Calculated properties

r²SCAN+rVV10 gives the removal of one surface atom as H2O(g) on α-quartz SiO2(10-10) with 7.6 vicinal silanols per nm², after adsorbing 1.5 HF per nm² (1.31 nm² cell) (remark: not checked against measurements; an upper bound) a removal energy (at the easiest site found, with any ligands taken from the surface) of 0.65 eV.
RPBE//rev-vdW-DF2 gives the reaction Zn(C2H5)2* → Zn(C2H5)* + C2H5* on Ru(0001) precovered with 3.1 Me-amd per nm² (1.59 nm² cell, Me-amd: N,N'-dimethylacetamidinate) (remark: any barrier to entering the layer is left out) an energy of the transition state relative to the gas-phase reactant of 2.19 eV.
r²SCAN gives a Zn atom (bonded to 4 O; 3.75 Å from the defect) at an O vacancy (charge +2; the missing O was bonded to 4 Zn; nearest metals Zn at 2.5 Å, Zn at 2.6 Å, Zn at 2.6 Å, Zn at 2.9 Å and Zn at 3.0 Å) in a-InGaZnO (In:Ga:Zn = 5:1:6) (remark: not checked against measurements; a learned potential made the glass; without the cell's charged background, about 0.2 eV higher per unit of positive charge; with the core hole its sign may differ) an initial-state Zn 1s binding-energy shift (relative to its element's mean in the defect-free film) of 0.13 eV and an initial-state Zn 1s binding-energy shift (relative to the same atom without the defect) of -0.07 eV.
PBEsol predicts that the band of the Hf-O stretch of O bonded to Hf and Si (one mode per cell) at the reacting site after the step O-H* + SiMe3Cl → O-SiMe3* + HCl on hydroxylated monoclinic HfO2(-111), with 2.3 terminal OH and 2.3 bridging OH per nm² (1.3 nm² cell) (remark: such values missed their lab check in r2SCAN+rVV10; the product may have lower forms; less sure, as it couples to atoms that were held) has a harmonic wavenumber of 410 cm-1.
r²SCAN ΔSCF gives the metal atom (of those within 4 Å) whose 1s level changes most at an O vacancy (charge +2) in amorphous Ga-Zn oxide (Ga:Zn = 5:1) (remark: not checked against measurements; a learned potential made the glass; without the cell's charged background, about 0.2 eV higher per unit of positive charge; most sites include a lasting rearrangement of the glass) a core-level Zn 2p binding-energy shift (relative to its element's mean in the defect-free film, mean over 7 sites where that is Zn) of 0.42 eV, a core-level Zn 2p binding-energy shift (relative to its element's mean in the defect-free film, lowest of 7 sites where that is Zn) of -0.25 eV and a core-level Zn 2p binding-energy shift (relative to its element's mean in the defect-free film, highest of 7 sites where that is Zn) of 0.86 eV.
PBE0-D3(BJ)//ωB97X-D3(BJ) predicts that the gas-phase dissociative ionization e⁻ + Hf(NiPr2)(OMe)3 → Hf(OMe)3⁺ + NiPr2 + 2 e⁻ (remark: not checked against measurements) has a thermochemical threshold energy at 0 K of 9.78 eV.
LAK with a full core hole on r²SCAN geometries gives an O atom (neighbours Ga at 1.78 Å (which has 4 O), Ga at 1.86 Å (5 O); 2.41 Å from the defect) at an O vacancy (charge +2; the missing O was bonded to 3 Ga; nearest metals Ga at 1.9 Å, Ga at 2.2 Å, Ga at 2.8 Å, Ga at 3.0 Å and Ga at 3.3 Å) in amorphous In-Ga oxide (In:Ga = 1:5) (1 eV broadening, energy scale calibrated to ZnO's measured peak) (remark: not checked against measurements; a learned potential made the glass; includes a lasting rearrangement of the glass) a peak cross-section of the O K-edge absorption (1st of 4 peaks) of 1.04 Mb, a peak cross-section of the O K-edge absorption (2nd of 4 peaks) of 0.94 Mb, a peak cross-section of the O K-edge absorption (3rd of 4 peaks) of 0.45 Mb and a peak cross-section of the O K-edge absorption (4th of 4 peaks) of 0.36 Mb.
RPBE//rev-vdW-DF2 predicts that *CH₃NH₂ → *CH₃NH + *H on Ni₂Al₃(101̄1) (Al-terminated) (remark: not checked against measurements) has a reaction energy (each species adsorbed separately) of -0.80 eV.
RPBE//rev-vdW-DF2 gives CH₂CH₂I* on PF₃-precovered Mo(110), 3.6 PF₃ nm⁻² (1.12 nm² cell) (remark: the same calculation in rev-vdW-DF2 missed its lab check on clean surfaces) a formation energy (against CH4(g), HI(g) and H2(g)) of 1.44 eV.
r²SCAN gives the point defect Au_{Si} in NbSi₂ (P6₂22, no. 180) a Bader charge of Au of -1.05 e, a magnetic moment of Au of 0 μB, a relaxation volume of 7.5 Å³, a shortest Au-Si distance of 2.58 Å and a shortest Au-Nb distance of 2.72 Å.
detailed balance with unit sticking on rev-vdW-DF2 gives MoH2Cp2 adsorbed on Mo/Si-terminated tetragonal MoSi2(110) (remark: this method missed its lab check on binding energies) a log10 of the desorption rate constant in s⁻¹ (200 °C) of -12.8, a log10 of the desorption rate constant in s⁻¹ (300 °C) of -7.5 and a log10 of the desorption rate constant in s⁻¹ (400 °C) of -3.9.
PBEsol predicts that polar orthorhombic ZrO₂ (space group 29) with cation-site Be at 3.12% and compensating O vacancies on 1.56% of the O sublattice ((001) film at 0% biaxial strain, one quasi-random Zr31BeO63 cell, uniform polarization reversal through the tetragonal structure) (remark: the same calculation in r2SCAN+rVV10 missed its lab check; real films switch at far lower fields) has an intrinsic coercive field from the path's steepest slope (forward) of 6.7 MV/cm and an intrinsic coercive field from the path's steepest slope (backward) of 15.1 MV/cm.
r²SCAN+rVV10//rev-vdW-DF2 predicts that splitting of Zn(C₂H₅)₂* into Zn(C₂H₅)* and C₂H₅* on the (111) face of rhodium with preadsorbed fluorine at 9.9 × 10¹⁴ cm⁻² (1.01 nm² cell) (remark: the same calculation in rev-vdW-DF2 missed its lab check on clean surfaces' barriers; only an estimate, as no saddle converged; the slab's lower magnetic state isn't used; a reactant or product has no intact minimum) has an energy of the transition state relative to the gas-phase reactant of -3.21 eV.
HISS predicts that the Ca_{Ga}–P_{N} pair in GaN (net spin 0 μB at charge +1 and 1 μB at charge 0, in a metastable form at charge +1) (remark: it has rearranged away from the named sites; a lower electronic state was found; one vibration describes it poorly; such values missed their lab check) has a Huang Rhys factor (charge +1, from the geometry of charge 0) of 40, an effective phonon energy (charge +1, along the +1/0 configuration coordinate) of 35 meV, a Huang Rhys factor (charge 0, from the geometry of charge +1) of 110 and an effective phonon energy (charge 0, along the +1/0 configuration coordinate) of 27 meV.
HSE06 on r²SCAN geometries gives a Zn atom (bonded to 4 O; 3.24 Å from the defect) at an O vacancy holding two H (charge 0; as two H on metals; the missing O was bonded to 2 In and 2 Zn; nearest metals Zn at 1.9 Å, In at 2.4 Å, Zn at 2.6 Å, In at 2.8 Å and Zn at 3.0 Å) in amorphous InZnO_x (In/Zn = 1/2) (remark: such values missed their lab check; a learned potential made the glass) a quadrupole coupling C_Q of ⁶⁷Zn of 23.9 MHz.
r²SCAN on HSE06 geometries predicts that the B_{Al}–Y_{Al} pair in AlN (charge +1, spin 1/2, about Cs symmetry, nucleus: N with 4 Al at 1.86 to 1.89 Å, 2.92 Å from the atom with the most spin, mean of 2 alike) has a quadrupole coupling eQVzz/h of ¹⁴N of -0.23 MHz and a net spin on the atom (in its Voronoi cell) of 0.051 electrons.
HSE06 gives the B_{C}–Mg_{Si} pair in 4H-SiC (P6₃mc, no. 186) (on the quasi-cubic site of C and the quasi-cubic site of Si, net spin 0 μB at charge -1 and 1 μB at charge -2, in a metastable form at charge -1) (remark: such values missed their lab check) a relaxation energy (charge -1, from the geometry of charge -2) of 0.40 eV, a Huang Rhys factor (charge -1, from the geometry of charge -2) of 5.7, an effective phonon energy (charge -1, along the -1/-2 configuration coordinate) of 63 meV, a relaxation energy (charge -2, from the geometry of charge -1) of 0.43 eV, a Huang Rhys factor (charge -2, from the geometry of charge -1) of 5.9 and an effective phonon energy (charge -2, along the -1/-2 configuration coordinate) of 67 meV.
PBE0-D3(BJ)//ωB97X-D3(BJ) gives the gas-phase reaction Mo(MeCp)(CO)(NO) + Si(NH2)(OSiH3)3 → MoH(NHSi(OSiH3)3)(MeCp)(CO)(NO) (second reactant: a molecular model of an amino group on oxide; surface modeled: silicon oxynitride) (remark: not checked against measurements) an activation enthalpy at 298 K (from separated reactants, singlet path) of -31.7 kJ/mol.
LAK on r²SCAN geometries predicts that the 78 O atoms in amorphous InZnO_x (In/Zn = 1/5) (defect-free, quenched sample 5) (remark: such values missed their lab check; a learned potential made the glass) has a mean size of the quadrupole coupling C_Q of ¹⁷O (over all) of 2.24 MHz, a mean size of the quadrupole coupling C_Q of ¹⁷O (over the 6 bonded to 3 metals) of 3.28 MHz, a mean size of the quadrupole coupling C_Q of ¹⁷O (over the 65 bonded to 4 metals) of 2.22 MHz and a mean size of the quadrupole coupling C_Q of ¹⁷O (over the 7 bonded to 5 metals) of 1.56 MHz.
r²SCAN+rVV10 gives the band of the umbrella of CH3 bonded to C (2 modes per cell) at the reacting site after the step Ru(dmbd)(CO)3 → Ru(dmbd)(CO)2* + CO (dmbd = 2,3-dimethylbutadiene) on hydroxylated α-Al₂O₃(0001) surface with 15.3 bridging OH groups per nm² (1.4 nm² cell) (remark: not checked against measurements; the product may have lower forms) an infrared intensity (per cell, field normal to the surface) of 4.7 km/mol.
HSE06 gives F on O's site next to N on O's site in monoclinic ZrO2 (P21/c) (charge +1, spin 1/2, on the O site with 3 Zr at a mean 2.09 Å and the O site with 3 Zr at a mean 2.09 Å, about C1 symmetry, nucleus: F with 3 Zr at 2.17 to 2.35 Å, part of the defect, 2.6 Å from the atom with the most spin) (remark: this charge is never the stable one; in a test radical the isotropic part was over 25% off the all-electron value) a principal ¹⁹F hyperfine value (smallest in size) of -4.04 MHz, a principal ¹⁹F hyperfine value (middle in size) of -5.54 MHz, a principal ¹⁹F hyperfine value (largest in size) of -12.6 MHz and a core-polarization part of the isotropic ¹⁹F hyperfine coupling of -0.48 MHz.
r²SCAN+rVV10 on rev-vdW-DF2 geometries predicts that an ordered monolayer of the amine C4H11N (R-NH2 → RNH2*, R = butyl) on pristine Au(111) (5.49 molecules per nm², 2 per cell) (remark: this kind of calculation missed its lab check; such changes were mostly too negative; without the herringbone reconstruction; not every molecule is bonded to the surface) has a change in work function on coating of -2.18 eV.
r²SCAN predicts that a vacancy of Zn in zinc-blende ZnSe (F-43m) (net spin 1 μB at charge -1 and 0 μB at charge -2) (remark: such barriers missed their lab check, and real ones can be far lower) has a Marcus capture barrier (hole capture at charge -2) of 0.29 eV.
ωB97X-D3(BJ) gives gaseous Ir(C2H5)(EtCp)I(CO) a dipole moment of 5.57 D.